Task: estimate the LDA (VWN) result for trigonal ZnMgTe2 (P-31m).
Answer: density of states within about 0.4 eV of the Fermi level 0.284 states/eV per atom

Q: What does PBEsol+DMFT give for hexagonal Al3PdLa3Si2 (P-62m)?
A: The largest lasting moment of a d shell in the paramagnet is 0.010 μB, the largest instantaneous moment of a d shell is 0.768 μB and the mass enhancement of the quasiparticles is 1.004.

Task: estimate the PET-OMat-S (machine-learned potential) result for rhombohedral Ga4InAs2Sb3 (R3m) (-1.5% uniaxial strain along [0001]).
Answer: lowest optical phonon at the zone centre (negative if imaginary) 30.50 cm⁻¹

Task: estimate the GW (G₀W₀@r2SCAN) result for K2NaYI6 (R3).
Answer: theoretical smallest direct gap 5.897 eV

Q: What does rVV10 give for monoclinic Pt3ZrS3Se5 (Pm)?
A: The volume is 22.3 Å³/atom.

Q: What does r²SCAN give for tetragonal NiCu2SiS4 (I-42m) (remark: not the ground state)?
A: The volume is 17.3 Å³/atom.

Q: What does GGA-PBEsol give for tetragonal HgZnZr2Sc8 (I4/mmm) (+1% uniaxial strain along [110])?
A: The density of states within about 0.4 eV of the Fermi level is 1.359 states/eV per atom, the energy relative to the unstrained cell is 0.536 meV/atom and the uniaxial stress, positive in tension is 0.701 GPa.

Q: What does HSE give for cubic AlCuNiTi (F-43m) (+1% biaxial strain in the (001) plane, other dimensions held)?
A: The density of states within about 0.2 eV of the Fermi level is 0.333 states/eV per atom, the mean Fermi velocity is 4.304 10⁵ m/s, the energy relative to the unstrained cell is 2.730 meV/atom and the mean in-plane stress, positive in tension is 3.273 GPa.